compound  space group  system  functional  remark  result
CrTiC2(11-20) slab  R-3m  8.8 Å film  RPBE  doubtful: it includes the strain energy of another functional's geometry  surface energy σ 2.52 J/m²
tetragonal InTe  I4/mcm  Pb substituting for In (4-fold site), 1 in 16  MACE-MPA-0 (machine-learned potential)  -  energy of substitution 0.55 eV
palladium  -  substitutional iron impurity (Fe_{Pd}), 1 in 27  GGA-PBEsol  doubtful  electronic density of states near the Fermi level (within about 0.4 eV) 1.681 states/eV per atom
Al2Nb3Ti3C4  P3m1  -  r²SCAN  -  electronic density of states near the Fermi level (within about 0.4 eV) 0.312 states/eV per atom
ordered AlP0.2As0.8(100) slab  I-4m2  8.0 Å film  HSE  -  calculated minimum direct band gap 2.327 eV
NbTiC2  P2/m  -  r²SCAN  -  E_form -0.91 eV/atom
BaFI  -  sheet  MACE-MPA-0 (machine-learned potential)  -  mean 2D Young's modulus 30.33 N/m
Sn2Au2CuAg  Cmcm  -  WC  -  calculated energy gap 0.00 eV
NbTaCN  P3m1  neutral missing tantalum atom (V_{Ta}), 36-atom cell  GGA-PBEsol  -  electronic density of states near the Fermi level (within about 0.4 eV) 0.532 states/eV per atom
NbHfN2  P-3m1  neutral missing nitrogen atom (V_{N}) (next to 6 Hf), 32-atom cell, from the pure elements  vdW-DF2  doubtful: it includes the strain energy of another functional's geometry  formation energy E_f 3.39 eV
Janus SnSSe  P3m1  sheet, 1 layer  HSE06@PBE  doubtful  electron affinity χ 4.83 eV
HfZr2S6  P-3m1  -  r2SCAN+D3(BJ)  -  unit-cell edge length a 3.653 angstrom; c lattice constant 17.55 angstrom